First-principles data

- GeTiO3 (space group Pm-3m): DFT (PBE) lattice constant a 3.882 Å, density 4.781 g/cm³, mean distance to the nearest neighbour 2.102 Å
- Fe<sub>5</sub>Co<sub>4</sub>Ni (space group R-3m), +1.5% biaxial strain parallel to (0001): DFT (PBEsol) strain normal to the (0001) plane -0.816 %
- GeSiN<sub>2</sub>O (space group Cc), +2% uniaxial deformation along [010]: DFT (PBEsol) longest distance from Ge to its first shell of neighbours 1.840 Å, mean transverse strain -0.295 %
- HfTi<sub>3</sub>O<sub>8</sub> (space group P2/m), -1.5% biaxial strain parallel to (100): GW (G₀W₀@PBE) calculated band gap 3.54 eV
- MgCd<sub>3</sub>Zn<sub>2</sub>S<sub>6</sub> (space group P3m1), -1% biaxial strain parallel to (0001): PET-OMat-S+D3(BJ) (machine-learned potential) energy relative to the unstrained cell 1.514 meV/atom, mean in-plane stress, positive in tension -1.066 GPa
- Cr<sub>2</sub>MnSb<sub>3</sub> (space group P-3m1), +1% biaxial strain parallel to (0001): DFT (PBEsol) density of states within about 0.4 eV of the Fermi level 0.629 states/eV per atom, spin polarisation near the Fermi level 9.74 %, largest spin moment on one atom 2.826 μB, energy relative to the unstrained cell 1.922 meV/atom, mean in-plane stress, positive in tension 1.648 GPa
- SnGe (space group F-43m): DFT-LDA (remark: doubtful) density of states within about 0.2 eV of the Fermi level 0.054 states/eV per atom
- SrBiS<sub>2</sub>F, two-dimensional crystal: WC mean electron mass 0.10 m_e